Computed values

Calculations on Nb-substituted β-Ga2O3 (C2/m, Nb on Ga sites, Nb/(Nb+Ga) = 4.17 at.%, 1.6×10²¹ cm⁻³) (r2SCAN cell dimensions of the dopant-free crystal, periodic neutral dopants on 6-coordinate sites with O ligands, local point group m, spin-orbit effects excluded) with HSE06 on r2SCAN geometries (remark: not checked against measurements; dopant states pin the Fermi level, so the carrier count is an estimate) yield a dopant scattering potential for electrons (rms matrix element times cell volume, between states 0.67 Å⁻¹ apart and 1.21 eV from the band edge) of 61 eV Å³.